First-principles data

PBEsol on rescaled r²SCAN geometries gives the point defect C_i in V2N (#162) (most stable site, C taken from CH4 with release of H2) (remark: not checked against measurements; the lowest interstitial has a host atom off its site, which may take a high barrier to reach; in the undisturbed crystal it would dissolve less, bind to vacancies more strongly and perhaps move faster) a solution energy (without zero-point energy) of 1.20 eV and a solution energy (with zero-point energy from r2SCAN) of 0.67 eV.
PBEsol on HSE06 geometries gives the point defect Os_Ti in rutile TiO2 (#136) (charge -1, spin 1/2, about C2h symmetry, nucleus: O with 2 Ti at 1.87 to 1.93 Å and 1 Os at 2.06 Å, 2.06 Å from the atom with the most spin, mean of 2 alike) an isotropic ¹⁷O hyperfine coupling a of -0.49 MHz, an axial ¹⁷O hyperfine coupling b (A∥ = a + 2b) of 0.47 MHz, a quadrupole coupling eQVzz/h of ¹⁷O of -3.78 MHz and a net spin on the atom (in its Voronoi cell) of 0.003 electrons.
r²SCAN predicts that the B_Ga–Li_i complex in GaN (charge +1, Cs symmetry, local vibrational mode: the 6th highest of 9, in a phonon gap) (remark: its lab check passed, but had no case like this) has an isotope shift of the harmonic wavenumber (¹⁰B in place of ¹¹B at the defect's B) of 4.0 cm-1 and an isotope shift of the harmonic wavenumber (¹⁵N in place of ¹⁴N at an N 1.79 Å from the defect's B) of -3.8 cm-1.
r²SCAN+rVV10 gives sphalerite-structure AlN:(Mg,W) with 37.5 at.% Mg and 12.5 at.% W relative to all cations (stress-free, one quasi-random Al24Mg18W6N48 cell) an effective coordination number of N of 3.6 and a mean bond length of N of 1.932 Å.
HSE06 ΔSCF on r²SCAN geometries gives the B_Al–Ga_Al complex in AlN (charge 0, atom: Ga with 4 N at 1.92 to 1.99 Å, part of the defect) (remark: such values missed their lab check, which had only other elements) a core-level Ga 2p binding-energy shift (relative to Ga on Al's site at charge 0) of 0.00 eV.
PBEsol predicts that an isolated Cr adatom on Ti(0001) (remark: the program warned about an electronic state) has a distance to the nearest Ti atom (at its lowest site) of 2.46 Å, a height above the clean surface's outermost atom (at its lowest site) of 1.79 Å and a magnitude of its Hirshfeld spin moment (at its lowest site) of 3.34 μB.
r²SCAN gives an O atom (bonded to 3 In and 1 Zn; 2.59 Å from the defect) at interstitial H (charge +1; as a hydroxyl; nearest metals In at 2.4 Å, Zn at 2.6 Å, In at 2.6 Å, In at 2.9 Å and Ga at 3.0 Å) in amorphous mixed oxide of indium, gallium and zinc in the atomic proportions 3:1:1 (remark: such values missed their lab check; a learned potential made the glass) a quadrupole coupling C_Q of ¹⁷O of 2.34 MHz and a field-gradient asymmetry η of 0.41.
RPBE gives Cl diffusion along the coincidence interface of Rh(111) with TiN(001) (matched at 16:11 surface cells, rotated by 4.3°, TiN strained by 2.4% and -0.8%) (remark: the same calculation in r2SCAN missed its lab check; an idealized interface) a migration barrier of the pair of substitutional Cl and a vacancy on Rh sites (along [-101]) of 1.82 eV and a migration barrier of the pair of substitutional Cl and a vacancy on Rh sites (along [1-21]) of 1.82 eV.
PBEsol + non-self-consistent spin-orbit coupling on rescaled r²SCAN geometries predicts that an unsupported Ø 0.74 nm nanowire with [100] axial orientation, made of TaN (#225) (18 atoms per repeat, as Ta9N9, 300 K, current along the wire) (remark: not checked against measurements) has a ballistic conductance of 5.99 G₀, a ballistic conductance per cross-sectional area of 1.08 ×10¹⁵ S/m², a ratio to the bulk's ballistic conductance per area of 0.763 and a ratio to the bulk's conductivity (at the same constant relaxation time) of 0.606.
r²SCAN+rVV10 gives polar orthorhombic (Pca21) HfO2 with In on 6.25% of the cation sites and compensating vacancies on 1.56% of the O sites (clamped to the polar phase's (111) plane at +2% biaxial strain, in its own lowest orientation, one quasi-random Hf30In2O63 cell) a mean Bader charge of In of 1.99 e, a mean Bader charge of Hf of 2.73 e and a mean Bader charge of O of -1.36 e.
HSE06 on r²SCAN+rVV10 geometries predicts that magnesium- and germanium-codoped wurtzite GaN, with 12.5% and 12.5% of cation sites occupied, respectively (stress-free, one quasi-random Ga36Mg6Ge6N48 cell, uniform polarization reversal through the layered hexagonal structure) (remark: not checked against measurements) has a switching barrier of 419.5 meV per formula unit.
PBEsol ΔSCF on r²SCAN+rVV10 geometries predicts that a surface Ti atom (bonded to 5 N, and to Si of the adsorbate; level with the adsorbate-free surface's top heavy atom) beside the adsorbed product of the step SiH(NMe2)3 → SiH(NMe2)2* + NMe2* on bare TiN(100) (coverage 0.86 per nm²) (remark: its lab check passed, but had no case like this; the program warned about the relaxation's electronic state; its calibration, in a metal, may not carry over; the product may have lower forms) has a core-level Ti 2p3/2 binding energy (from the Fermi level, calibrated to one measured line) of 454.71 eV.
HSE06 ΔSCF on r²SCAN+rVV10 geometries gives a B atom (bonded to 3 F, and to O of the surface) of intact adsorbed BF3 on amine-functionalized monoclinic HfO2(001) bearing 3.8 bridging NH2 and 3.8 bridging OH groups per square nanometer (coverage 0.95 per nm²) (remark: not checked against measurements; the surface is metastable, as it has a lower form) a core-level B 1s binding-energy shift (relative to B bonded to 3 F in gaseous BF3) of -4.46 eV.
PBEsol ΔSCF on r²SCAN geometries predicts that the In_Ge–In_Ge complex in Ge (at the measured lattice, charge 0, atom: Ge with 3 Ge at 2.43 to 2.46 Å and 1 In at 2.54 Å, 2.5 Å from the defect) (remark: such values missed their lab check; one k-point can split like atoms by about 0.3 eV) has a core-level Ge 2p binding-energy shift (relative to the perfect crystal) of -0.33 eV.
r²SCAN predicts that the Si_Mo–Cl_Mo defect pair in Mo (#229) (108-site supercell, 4.79 Å apart, on lattice sites 4.46 Å apart, sharing no host neighbours) has a change in the relaxation volume on pairing of -0.1 Å³, a largest displacement of a host atom of 0.09 Å, a Bader charge of Si of -0.54 e, a shortest Si-Mo distance of 2.73 Å, a displacement of Si off the lattice site of 0.00 Å and a Bader charge of Cl of -0.79 e.
HSE06 predicts that the point defect Fe_Hf in HfSiO4 (#141) (charge +1, spin 7/2, about C1 symmetry, nucleus: O with 1 Si at 1.63 Å, 1 Fe at 1.98 Å and 1 Hf at 2.26 Å, 1.98 Å from the atom with the most spin) has a net p spin on the atom (in its PAW sphere) of 0.082 electrons.
PBEsol predicts that polar o-HfO2 with 6.25% of the cations replaced by Y and 1.56% of the O sites left vacant as compensation (clamped to the polar phase's (111) plane at -2% biaxial strain, in its own lowest orientation, one quasi-random Hf30Y2O63 cell) (remark: not checked against measurements) has a shortest edge of the pseudocubic cell of 5.009 Å, a middle edge of the pseudocubic cell of 5.041 Å and a longest edge of the pseudocubic cell of 5.192 Å.
TASK predicts that a near-interface O vacancy with 2 N substituted for 2 O beside it, for amorphous Al2O3 on amorphous SiO2 (1.2 Å into the amorphous Al2O3 from interface 1) (remark: one site in one model; a metastable level in HSE06; includes a wider rearrangement of the stack; an unsure charge correction; the same calculation in HSE06 missed its lab check) has a transition level above valence band of amorphous Al2O3 (-3/-4) of 2.00 eV.
r²SCAN predicts that an O atom (bonded to 1 In and 2 Ga; 2.90 Å from the defect) at an O vacancy (charge +2; the missing O was bonded to 1 In, 1 Ga and 2 Zn; nearest metals Ga at 1.9 Å, Zn at 2.3 Å, Zn at 2.3 Å, In at 2.8 Å and Zn at 3.4 Å) in amorphous In-Ga-Zn oxide (In:Ga:Zn = 1:3:2) (remark: such values missed their lab check; a learned potential made the glass) has a quadrupole coupling C_Q of ¹⁷O of 5.03 MHz and a field-gradient asymmetry η of 0.57.
RPBE predicts that the point defect B_i in Fe (#229) (ferromagnetic, under 1 bar each of B2H6 and H2, if no compound forms) (remark: this method missed its lab check on heats of solution; beyond the dilute limit, so only a formal value) has a log10 of the solubility in B atoms per host atom (400 °C) of 0.4 and a log10 of the solubility in B atoms per host atom (800 °C) of 2.4.
HSE06 on r²SCAN geometries gives Zn on Al's site at the Al core of the 30° Shockley partial in AlAs (F-43m) (Burgers vector 1/6⟨112⟩, line along ⟨110⟩, glide plane (111), core structure: glide set, with its core atoms paired along the line, one defect per 16.1 Å of line) (remark: not checked against measurements; includes the potential of a charged line, which depends on the cell) a transition level above the bulk valence band (+1/-1, at the core) of 1.46 eV.
r²SCAN predicts that an O atom (bonded to 1 In and 2 Ga; to 2 In and 2 Ga without the defect; 2.50 Å from the defect) at an O vacancy holding one H (charge -1; as H on metal; the missing O was bonded to 1 In and 3 Zn; nearest metals In at 1.6 Å, Zn at 2.0 Å, Zn at 2.0 Å, Zn at 2.2 Å and Zn at 3.1 Å) in amorphous mixed oxide of indium, gallium and zinc in the atomic proportions 2:1:3 (remark: not checked against measurements; a learned potential made the glass; it may ionize in a larger cell; metals trap two of the electrons, and in HSE06 such forms are almost never as stable as charge +1; without the cell's charged background, about 0.2 eV higher per unit of positive charge; with the core hole its sign may differ) has an initial-state O 1s binding-energy shift (relative to its element's mean in the defect-free film) of 0.35 eV and an initial-state O 1s binding-energy shift (relative to the same atom without the defect) of -0.31 eV.
r²SCAN+rVV10//rev-vdW-DF2 gives the decomposition of SiH3Cl* to SiH3* + Cl* over silicon-terminated tetragonal MoSi2(112) with preadsorbed bromine (6.5 atoms/nm²) (1.24 nm² cell) (remark: the same calculation in rev-vdW-DF2 missed its lab check on clean surfaces' barriers; the surface itself rearranges; the layer has a lower arrangement that the search missed; the barrier may be too high, as the path starts above the reactants' lowest state; the layer rearranges into a higher form than its reference, and a lower one may exist) an activation barrier from the adsorbed reactant of 2.22 eV.
transition-state theory on ωB97M-V//r²SCAN+rVV10 with a CCSD(T) cluster correction gives the ligand transfer O* + BBr3 → O-BBr2* + Br*, which hands Br to a top Si atom (originally bonded to 4 O) on a-SiO2 carrying 1.4 free OH nm⁻² (1.45 nm² cell) (remark: not checked against measurements; one patch of a glass that a learned potential made; the site is in a strained three-membered ring; the surface is metastable, as it has a lower form) a log10 of the rate constant of crossing the barrier in s⁻¹ (from the adsorbed state, 150 °C) of 7.8, a log10 of the rate constant of crossing the barrier in s⁻¹ (from the adsorbed state, 250 °C) of 8.7 and a log10 of the rate constant of crossing the barrier in s⁻¹ (from the adsorbed state, 350 °C) of 9.3.